Simulation summary

When the (001) orthorhombic ScMnCo surface (Imma) is calculated with r2SCAN meta-GGA, the work function Φ is 3.4 eV. We ran r2SCAN+rVV10 on SnS (R3) and found that its formation enthalpy is -0.5 eV atom⁻¹. Experiment gives SnS (herzenbergite, Pnma) a formation enthalpy of -24 kcal/mol. We ran r2SCAN+rVV10 on orthorhombic LiSr2CuAs2 (Pmmn) and found that its calculated band gap is 0.8 eV. When tetragonal Nb6AlBi (P4/nmm) is calculated with r2SCAN meta-GGA, the cell volume per atom is 20 A^3/atom. When Ru3BeO (P3m1) is calculated with r2SCAN meta-GGA, the cell volume per atom is 11 A^3/atom. When rhombohedral Co2Sb3As3 (R-3) is calculated with HSE06 hybrid DFT, the calculated direct band gap is 0.71 eV. We ran r2SCAN meta-GGA on the (201) tetragonal GaSnSbO6 surface (P42nm) (remark: may be polar) and found that its E_surf is 1.6 J/m². We ran r2SCAN meta-GGA on the (010) monoclinic LuCuI4 surface (Pc) and found that its E_surf is 0.0 J/m². We ran r2SCAN+U on monoclinic Ca2MnCr2VO8 (Pc) and found that its maximum atomic magnetic moment μ_max is 3.36 Bohr magnetons, its magnetisation μ0M is 0.00 T and its energy of the lowest non-ferromagnetic order relative to the ferromagnetic state is -18 meV per magnetic atom. When orthorhombic Sc2Zr2GeSi2Se (Pmmn) is calculated with r2SCAN meta-GGA, the modulus of rigidity is 59 GPa and the Young modulus is 149 GPa. We ran r2SCAN+rVV10 on interstitial H in Sc2BiSb (R-3m) and found that its H–host binding energy for a single guest atom is -0.86 eV, its change in cell volume induced by one extra hydrogen atom is 2.5 Å^3 and its change in the cell's net magnetic moment due to a single hydrogen interstitial is 0.00 Bohr magnetons. When a neutral oxygen vacancy in trigonal Ba7Ta8O24 (P-3m1) (O-rich conditions) is calculated with r2SCAN meta-GGA, the formation enthalpy is 6.0 eV. When monoclinic Ca2MnWO6 (P21/c) (ion: H, by: interstitial, directions: 3) is calculated with a search for hops corrected in HSE06 (with a learned potential, which alone relaxed some or all structures), the HSE06 3D percolation barrier for interstitial H migration is 0.60 eV. We ran r2SCAN meta-GGA on monoclinic Ni5Zn3Ga2 (C2/m) (slab: large) and found that its CO adsorption energy (r2SCAN) is -1.62 eV. When a neutral sulfur vacancy in tetragonal LuCuThS4 (P4122) is calculated with r2SCAN meta-GGA, the change in total supercell magnetisation on introducing a vacancy is 0.98 Bohr magnetons. When trigonal SrLuGa3S7 (P31c) is calculated with HSE06 hybrid DFT, the calculated band gap is 3.4 eV.